DFT results

formula & case & functional & remark & result \\
\hline
aqueous cleavage of the Si-O bond of Si(OSi(OH)3)F2-OSi(OH)3 (a cluster model of SiO2) by water (helped by H3PO4) & microsolvated by 3 extra waters, 1 mol/L etchant, associative route & PBE0-D3(BJ)/SMD//B3LYP-D4 & this method missed its lab check & fourth transition-state free energy with respect to infinitely separated reactants (silicon–oxygen bond cleavage, 25 °C) 38.0 kJ mol⁻¹; relative Gibbs energy of the post-reaction complex (25 °C, separated reactants as zero) 12.4 kJ mol⁻¹ \\
the aqueous cleavage of the Si-P bond of SiF3-PH2 (a cluster model of phosphorus-doped silicon) by HF2⁻ & 3 further explicit waters, etchant at 1 mol/L, associative path & LC-ωPBE-D3(BJ)/SMD//B3LYP-D4 & this method missed its lab check; in ωB97M-V/SMD it lies below a neighboring minimum, so is no barrier from that side & fourth transition-state free energy with respect to infinitely separated reactants (silicon–phosphorus bond cleavage, 25 °C) -96.0 kJ mol⁻¹ \\
Si–O bond cleavage in Si(OH)F$_{2}$-OSiH$_{3}$ (a cluster model of SiO$_{2}$) by F⁻ in aqueous solution & microsolvated by 4 extra waters, 1 mol/L etchant, associative route & PBE0-D3(BJ)/SMD//B3LYP-D4 & this method missed its lab check; in ωB97M-V/SMD it lies below a neighboring minimum, so is no barrier from that side & free energy of the H-transfer transition state TS4 relative to the isolated reactants at 25 °C 43.4 kJ mol⁻¹ \\
SiF$_{3}$-Si(SiH$_{3}$)$_{2}$GeH$_{3}$/HF$_{2}$⁻ etch reaction (SiGe cluster model, Si-Si bond breaking, aqueous) & microsolvated by 3 extra waters, 1 mol/L etchant, associative route & LC-ωPBE-D3(BJ)/SMD//B3LYP-D4 & this method missed its lab check; in ωB97M-V/SMD it lies below a neighboring minimum, so is no barrier from that side & free energy of the H-transfer transition state TS4 relative to the isolated reactants at 25 °C 13.1 kJ mol⁻¹ \\
aqueous Si-N scission with HF$_{2}$⁻ as the etching species (SiF$_{3}$-NHCH$_{3}$ cluster for SiCN) & microsolvated by 3 extra waters, 1 mol/L etchant, associative route & LC-ωPBE-D3(BJ)/SMD//B3LYP-D4 & this method missed its lab check & fourth transition-state free energy with respect to infinitely separated reactants (silicon–nitrogen bond cleavage, 25 °C) -42.1 kJ mol⁻¹; relative Gibbs energy of the post-reaction complex (25 °C, separated reactants as zero) -106.5 kJ mol⁻¹ \\
HF(aq) cleavage of the Si-O linkage in SiF$_{3}$-OAl(OH)$_{3}$⁻, a cluster representing Al silicate & microsolvated by 3 extra waters, 1 mol/L etchant, associative route & ωB97M-V/C-PCM//B3LYP-D4 & this method missed its lab check; in ωB97M-V/SMD it lies below a neighboring minimum, so is no barrier from that side; includes the metal's uptake of water; the metal may hold too few waters; forms with a further bridge, which can be much lower, were left out & free energy of the H-transfer transition state TS4 relative to the isolated reactants at 25 °C -12.8 kJ mol⁻¹ \\